First-principles data

HSE06 predicts that K$_{4}$BaO$_{3}$ in I$\bar{4}$m2, #119 has a magnetic moment of 0.00 μB per atom.
PBE gives Sr$_{2}$CaRuO$_{6}$ in Fm$\bar{3}$m, #225 a magnetic moment of 0.00 μB per atom.
r2SCAN+rVV10 predicts that AgAu$_{2}$SI in P4/nmm, #129 has a magnetic moment of 0.00 μB per atom.
r2SCAN predicts that SrAcInO$_{4}$ in C2/m, #12 has a magnetic moment of 0.00 μB per atom.
r2SCAN+U predicts that RbBiFe$_{2}$O$_{5}$ in P2/c, #13 has a magnetic moment of 0.00 μB per atom.
r2SCAN predicts that Ta$_{2}$ReAl in Fm$\bar{3}$m, #225 has a magnetic moment of 0.00 μB per atom.
r2SCAN gives CuOsO3 in R-3 a magnetic moment of 0.00 μB per atom.
HSE06 predicts that LiNi$_{2}$FeO$_{4}$ in P2/m, #10 has a magnetic moment of 0.00 μB per atom.
LAK gives CaBe$_{2}$P$_{2}$ in P$\bar{3}$m1, #164 a magnetic moment of 0.00 μB per atom.
PBEsol predicts that CaGaGe in P6$_{3}$/mmc, #194 has a magnetic moment of 0.00 μB per atom.
r2SCAN predicts that CsCl-type TmAu in Pm$\bar{3}$m, #221 (remark: 4f moments left out) has a magnetic moment of 0.00 μB per atom.
r2SCAN+U predicts that Mg4Co2PtO8 in I4/mmm has a magnetic moment of 0.00 μB per atom.
r2SCAN predicts that potassium chromite in Fd$\bar{3}$m, #227 has a magnetic moment of 0.75 μB per atom.
PBE gives La$_{5}$Pt$_{2}$As in I4/mcm, #140 a magnetic moment of 0.00 μB per atom.
HSE06 gives CsRb$_{2}$P$_{7}$ in P4$_{1}$, #76 a magnetic moment of 0.00 μB per atom.
r2SCAN gives BaCdS$_{2}$ in R$\bar{3}$m, #166 a magnetic moment of 0.00 μB per atom.
PBE predicts that CsPbLuF$_{6}$ in I4mm, #107 has a magnetic moment of 0.00 μB per atom.
r2SCAN gives lithium metaborate in R$\bar{3}$m, #166 a magnetic moment of 0.00 μB per atom.
PBE gives ScZn$_{12}$ in I4/mmm, #139 a magnetic moment of 0.00 μB per atom.
rev-vdW-DF2 predicts that cesium strontium iodide in P4/mmm, #123 has a magnetic moment of 0.00 μB per atom.
r2SCAN+rVV10 gives RbSr$_{2}$InBr$_{6}$ in Pmn2$_{1}$, #31 a magnetic moment of 0.00 μB per atom.
r2SCAN+U predicts that Co$_{3}$Fe$_{6}$Ge$_{3}$O$_{16}$ in Cm, #8 (remark: the magnetic order is undecided) has a magnetic moment of 0.75 μB per atom.
r2SCAN gives Fe$_{3}$CoP$_{8}$ in P2/m, #10 a magnetic moment of 0.02 μB per atom.
r2SCANh gives La4B3N6 in C2/m a magnetic moment of 0.00 μB per atom.
PBE predicts that tungsten disulphide in C2/m, #12 has a magnetic moment of 0.00 μB per atom.
PBE predicts that VC in P63/mmc has a magnetic moment of 0.00 μB per atom.
r2SCAN predicts that BeFeN2 in I-42d has a magnetic moment of 0.00 μB per atom.
PBE predicts that Heusler Au$_{2}$ZrIn in Fm$\bar{3}$m, #225 has a magnetic moment of 0.00 μB per atom.
r2SCAN gives NaErP$_{2}$S$_{6}$ in P$\bar{1}$, #2 (remark: 4f moments left out) a magnetic moment of 0.00 μB per atom.
PBE predicts that Ti$_{3}$W$_{5}$Cu$_{6}$ in P4/mmm, #123 has a magnetic moment of 0.08 μB per atom.
r2SCAN+rVV10 gives Cs$_{2}$Nb$_{3}$O$_{5}$Cl$_{7}$ in C2/c, #15 a magnetic moment of 0.00 μB per atom.
r2SCAN predicts that Nb$_{5}$Au$_{7}$ in P$\bar{6}$m2, #187 has a magnetic moment of 0.00 μB per atom.